Simulation summary

HSE06 predicts that Ta9O21(PO4) (I-4) has a computed band gap of 4.3 eV. HSE06 gives In2GeTe (I-42d) a computed band gap of 0.4 eV. HSE06 predicts that Bi2Ge3Se6 (R-3m) has a computed band gap of 0.5 eV. HSE06 gives CaWO4 (I41/a) a computed band gap of 5.7 eV. When AgGaTe2 (I-42d) is measured, the band gap is 1.32 eV (chalcopyrite, 298 K, direct). HSE06+D3 gives chalcopyrite AgGaTe2 a computed band gap of 1.4 eV. HSE06 gives BiGeTe3 (P-31m) a computed band gap of 0.5 eV. HSE06 gives Cr2TiO5 (Cmcm) a computed band gap of 3.0 eV. Experimentally, MnO (Fm-3m) has a band gap of 3.6 eV (manganosite). r2SCAN+U gives rock-salt MnO (Fm-3m) a computed band gap of 2.1 eV. G0W0 with spin-orbit coupling predicts that Bi6WO12 (R-3) has a computed band gap of 3.0 eV. HSE06 predicts that SrAlH5 (Pbcm) has a computed band gap of 3.9 eV. PBEsol gives Tl2SnSb2Se6 (P-31m) a computed band gap of 0.0 eV. HSE06 gives Sc4V2O9 (P-3c1) a computed band gap of 2.9 eV. When Ga2O3 (phase not stated) is measured, the band gap is 4.6 eV (probably optical gap). HSE06 predicts that Ga2O3 (Cc) has a computed band gap of 4.0 eV. r²SCAN predicts that FeSbTe (P21/c) has a computed band gap of 0.0 eV. HSE06 predicts that Li3Fe3OF7 (Cc) has a computed band gap of 3.8 eV. r2SCAN+U+rVV10 gives ScVO3 (Ibca) a computed band gap of 1.0 eV. r2SCANh gives SrNi4O8 (R-3m) a computed band gap of 1.2 eV. HSE06 predicts that downeyite (SeO2) has a computed band gap of 5.1 eV. r2SCAN+rVV10 gives scheelite-type CaZnF4 a computed band gap of 6.0 eV. r²SCAN predicts that Sm3Mg2Al (P4/mmm) (remark: 4f levels left out) has a computed band gap of 0.0 eV. HSE06 gives ZrNi15Sn4 (P4/mmm) a computed band gap of 0.0 eV. HSE06 gives CsSi2O4(OH) (C2/m) a computed band gap of 6.3 eV. HSE06 gives CuMg3O4 (I4/mmm) a computed band gap of 0.8 eV. HSE06 predicts that LiLa2NbO6 (P21/c) has a computed band gap of 5.2 eV.